| crystal | symmetry | case | functional | remark | result |
|---|---|---|---|---|---|
| the reaction H2O* → OH* + H* on Ru(0001) precovered with 2.9 CH2CHCH2 per nm² | - | 1.02 nm² cell | optB88-vdW//rev-vdW-DF2 | the same calculation in rev-vdW-DF2 missed its lab check on clean surfaces' barriers; it binds differently on the clean surface | energy of the transition state less that on the clean surface, both relative to the gas -0.03 eV |
| HfZrO4 | Pc | C on O's site next to Si on Hf's site, polar orthorhombic phase, Hf and Zr in alternate (001) planes, charge -1, spin 1/2, on the O site with 2 Hf and 2 Zr at a mean 2.19 Å, about C1 symmetry, nucleus: O with 2 Zr at 2.12 to 2.26 Å and 2 Hf at 2.15 to 2.29 Å, 2.79 Å from the atom with the most spin | r²SCAN on HSE06 geometries | this charge is never the stable one; in a test radical the isotropic part was over 25% off the all-electron value | isotropic ¹⁷O hyperfine coupling a -10.9 MHz; axial ¹⁷O hyperfine coupling b (A∥ = a + 2b) -4.11 MHz |
| bare Ir(111) substrate | - | ordered monolayer of the alcohol C12H26O (R-OH → RO* + ½ H2, R = dodecyl), areal density 3.93 nm⁻², 1-molecule supercell | r²SCAN+rVV10 on rev-vdW-DF2 geometries | not checked against measurements | work function of the uncoated surface 5.63 eV |
| amorphous SiO2 with 1.4 free OH per nm² | - | etch step (*O)2SiF2 + HF(g) + H2O(g) → (*O)SiF3 + *OH + H2O(g) (HF breaking the Si-O back bond, with H2O as the proton's relay; once the site has reacted with 1 HF), at the Si that starts bonded to F at 1.58, F at 1.58, O at 1.59 and O at 1.60 Å, whose 1.60 Å bond breaks, 1.45 nm² cell | HSE06-D3(BJ)//r²SCAN+rVV10 with a ωB97M-V cluster correction | not checked against measurements; one patch of a glass that a learned potential made; one site of one small amorphous model; the surface is metastable, as it has a lower form | co-adsorption energy of both molecules before reaction (negative if bound) -1.10 eV; reaction energy (from the separated reactants to the separated products) -0.35 eV; reaction energy (from the separated reactants to the adsorbed products, before desorption) -1.51 eV |
| Fd-3m diamond doped to a level of 1.4×10²¹/cm³ by replacing 0.781% of its C with Sb | - | neutral dopants arranged periodically, fixed undoped r2SCAN cell, without spin-orbit interaction | r²SCAN | not checked against measurements | Fermi level above the conduction band edge 0.260 eV |
| decomposition of adsorbed Ta((CH3)3CNH2)(NH) to adsorbed Ta(NH) and (CH3)3CNH2 on the nitrogen-terminated (10-11) surface of ε-TaN | - | - | rev-vdW-DF2 | - | Ta-N distance in the transition state (breaking bond) 3.50 Å; magnitude of the transition state's imaginary frequency (rigid slab) 148 cm-1; net Bader charge on the adsorbate in the transition state -0.31 e; zero-point correction to the forward barrier -0.05 eV |
| amorphous In-Ga oxide (In:Ga = 1:2) | - | Ga atom (neighbours O at 1.85, 1.85, 1.87 and 1.90 Å; nearest metal In at 2.97 Å; 3.08 Å from the defect) at an O vacancy holding one H (charge 0; as H on metal; the missing O was bonded to 3 Ga; nearest metals Ga at 1.6 Å, Ga at 2.2 Å, Ga at 2.6 Å, Ga at 2.8 Å and Ga at 3.1 Å) | HSE06 on r²SCAN geometries | a learned potential made the glass; this form is never the stable one in HSE06 | net s spin on the atom (in its PAW sphere) 0.001 electrons; net p spin on the atom (in its PAW sphere) 0.001 electrons; net d spin on the atom (in its PAW sphere) 0.000 electrons |
| gas-phase dissociation YEt2(NH2) → YEt(NH2) + C2H5 | - | - | CCSD(T)//ωB97X-D3(BJ) | not checked against measurements | bond dissociation energy at 0 K 2.77 eV |
| amorphous In-Ga-Zn oxide (In:Ga:Zn = 1:2:1) | - | O atom (bonded to 2 In, 1 Ga and 1 Zn at 1.89 to 2.32 Å), defect-free, quenched sample 7 | HSE06 on r²SCAN geometries | such values missed their lab check; a learned potential made the glass | quadrupole coupling C_Q of ¹⁷O 2.88 MHz |
| a-InGaZnO (In:Ga:Zn = 4:2:3) | - | O atom (neighbours Zn at 1.96 Å (which has 3 O), Zn at 2.00 Å (4 O), In at 2.16 Å (5 O), In at 2.20 Å (4 O); 2.58 Å from the defect) at an O vacancy (charge 0; the missing O was bonded to 2 In and 1 Zn; nearest metals In at 1.8 Å, Zn at 2.0 Å, In at 2.1 Å, In at 3.5 Å and Ga at 3.5 Å) | HSE06 ΔSCF on r²SCAN geometries | not checked against measurements; a learned potential made the glass | core-level O 1s binding-energy shift (relative to its element's mean in the defect-free film) 0.24 eV |
| reaction Hf(N(CH3)2)4(g) + 1/3 Si3H8(g) → HfSi(s) + 4 CH3NCH2(g) + 10/3 H2(g) | - | - | r²SCAN+rVV10//rev-vdW-DF2 | this method missed its lab check, putting depositions too far uphill | electronic reaction energy 5.34 eV; reaction free energy with each gas at 1 bar (200 °C) 0.87 eV; reaction free energy with each gas at 1 bar (300 °C) 0.09 eV; reaction free energy with each gas at 1 bar (400 °C) -0.70 eV |
| the aqueous cleavage of the Si-N bond of Si(CH2SiH3)(OH)2-NHSiH3 (a cluster model of SiCN) by HF with H3PO4 | - | 3 further explicit waters, etchant at 1 mol/L, its parts already together, associative path | ωB97M-V/C-PCM//B3LYP-D4 | this method missed its lab check; the change with temperature is unreliable; ωB97M-V's Si-N barriers are far below those from measured etch rates | log10 of the Eyring rate per bond in s⁻¹ (80 °C, 1 mol/L of preassociated etchant) 3.2; log10 of the Eyring rate per bond in s⁻¹ (160 °C, 1 mol/L of preassociated etchant) 2.9 |
| aqueous-phase [Ni(HO2)(H2O)5]2+ | - | octahedral, quartet, ligand bound by 1 O, protonated at O; ligand, in any protonation state: peroxide | B3LYP-D4/C-PCM with no outer waters | a ligand is largely a radical, so the oxidation state is only formal | bond length from Ni to the ligand's O 2.107 Å; shortest bond length from Ni to water 2.062 Å; longest bond length from Ni to water 2.105 Å |
| a-InGaZnO (In:Ga:Zn = 3:1:2) | - | O atom (bonded to 1 In, 1 Ga and 2 Zn; 2.89 Å from the defect) at an O vacancy (charge +2; the missing O was bonded to 1 In, 2 Ga and 1 Zn; nearest metals Zn at 2.2 Å, Ga at 2.3 Å, Ga at 2.4 Å, In at 2.5 Å and Zn at 3.4 Å) | r²SCAN | not checked against measurements; a learned potential made the glass; without the cell's charged background, about 0.2 eV higher per unit of positive charge; with the core hole its sign may differ | initial-state O 1s binding-energy shift (relative to its element's mean in the defect-free film) -0.08 eV; initial-state O 1s binding-energy shift (relative to the same atom without the defect) 0.12 eV |
| an Al vacancy near the interface of SiO2 on the polar faces of Al0.25Ga0.75N | - | 5.8 Å into the Al0.25Ga0.75N from interface 1, the metal face, (0001), of Al0.25Ga0.75N against SiO2, at a site bonded to 4 N | HSE | one site in one model; this method missed its lab check | vertical level above valence band of Al0.25Ga0.75N (charge 0 to -1) 2.05 eV; relaxation energy after the vertical transition (charge 0 to -1) 0.52 eV; vertical level above valence band of Al0.25Ga0.75N (charge -1 to 0) 0.96 eV; relaxation energy after the vertical transition (charge -1 to 0) 0.58 eV; mass-weighted displacement ΔQ between the charge states (0/-1) 4.3 amu^½ Å |
| initially bare 4H-SiC(11-20) after adsorption of 7.5 I per nm² | - | removal of one surface atom as SiI4(g), in-plane supercell area: 1.07 nm2 | HSE06//r²SCAN+rVV10 | not checked against measurements; an upper bound | removal energy (at the easiest site found, with any ligands taken from the surface) 2.01 eV |
| initially bare Cu(110), then modified (added Br: 8.4 per nm²) | - | recoil ejection of Br from the surface, kick along the outward normal to the Br atom, which has 2 Br-Cu bonds to the surface and is outermost, 0.72 nm² cell at 0 K, one trajectory after a recoil of 3.423 eV | r²SCAN molecular dynamics | may be off, as the trajectory didn't conserve energy well | greatest force pulling the Br back 1.39 eV/Å; rise of the Br at the greatest force 0.77 Å; angle of its flight from the normal (as the Br comes clear) 0 degrees; kinetic energy of its lateral motion (as the Br comes clear) 0.00 eV; kinetic energy of the slab (as the Br comes clear) 0.18 eV; largest displacement in the slab (as the Br comes clear) 0.32 Å |
| O vacancy with 2 N in place of 2 O beside it near the interface of SiO2 on the polar faces of GaN | - | interface 1 between GaN (Ga face, (0001)) and amorphous SiO2, 0.7 Å into the SiO2 | HSE | one site in one model; the defect moves or rebonds away from this site; this method missed its lab check | isotropic N-14 hyperfine coupling of the atom with the most spin (charge state +1) 29.0 MHz |
| (110) facet of MgF2 | - | reaction Mg(SCH3)* + F* + CH3SH(g) → Mg(SCH3)2* + HF(g) at a top Mg atom (originally bonded to 5 F), in-plane supercell area: 1.58 nm2 | HSE06-D3(BJ)//r²SCAN+rVV10 | not checked against measurements; a state may be metastable | reaction energy of the ligand's uptake 1.19 eV |
| OH- and H-passivated Si(100)-2×1 (one of each per dimer, OH lining one side of the row and H the other) | - | C atom (in C5H2F6O2; bonded to 3 F and C; one of 2 alike) of reacted hexafluoroacetylacetone (enol) (inserted into a surface Si-Si bond), adsorbed at a surface density of 0.85 × 10¹⁴ per cm² | r²SCAN ΔSCF on r²SCAN+rVV10 geometries | not checked against measurements; the surface is metastable, as it has a lower form; other products may be lower | initial-state part of the C 1s shift (relative to C bonded to 3 F and C in gaseous Hhfac, a mean over 2 such atoms) -0.81 eV |
| a shorted capacitor of polar (Pca21) Hf0.5Zr0.5O2 (111) between Rh(111) electrodes | - | 6 cation planes thick, ordered alloy, fcc Rh strained to fit the film, abrupt single-domain model, polarization counted from cubic fluorite, with 1/2 F added for each outermost cation at its top interface, polarized toward the top interface, planes counted from the interface that the polarization points away from | r²SCAN+rVV10 | not checked against measurements; the film became distorted at an interface | out-of-plane polar cation-anion offset in cation plane 1 0.17 Å; out-of-plane polar cation-anion offset in cation plane 2 0.20 Å; out-of-plane polar cation-anion offset in cation plane 3 0.20 Å; out-of-plane polar cation-anion offset in cation plane 4 0.20 Å; out-of-plane polar cation-anion offset in cation plane 5 0.22 Å; out-of-plane polar cation-anion offset in cation plane 6 0.26 Å |
| gallium(III) nitride | - | Mn_Ga-V_N, net magnetization 4 μB (q = +1), 5 μB (q = 0), metastable geometry for q = +1 | r²SCAN | - | mass-weighted displacement ΔQ between the charge states (+1/0) 2.43 amu^½ Å; largest displacement of an atom between the charge states (+1/0) 0.26 Å |
| amorphous In-Ga-O with In:Ga = 3:1 | - | Ga atom (bonded to 5 O; 2.55 Å from the defect) at interstitial H (charge -1; as a hydroxyl; nearest metals In at 2.4 Å, Ga at 2.6 Å, In at 2.6 Å, In at 2.7 Å and In at 2.8 Å) | r²SCAN | not checked against measurements; a learned potential made the glass; it may ionize in a larger cell; metals trap two of the electrons, and in HSE06 such forms are almost never as stable as charge +1; without the cell's charged background, about 0.2 eV higher per unit of positive charge; with the core hole its sign may differ | initial-state Ga 1s binding-energy shift (relative to its element's mean in the defect-free film) 0.00 eV; initial-state Ga 1s binding-energy shift (relative to the same atom without the defect) 0.09 eV |
| BAs | F-43m | under a constant hydrostatic pressure of 8 GPa, in tension along [111], other stresses relaxed, stress and strain counted from the hydrostatic state | r²SCAN | - | stiffness of the softest long-wavelength acoustic wave (at 15% tensile strain) 58.6 GPa |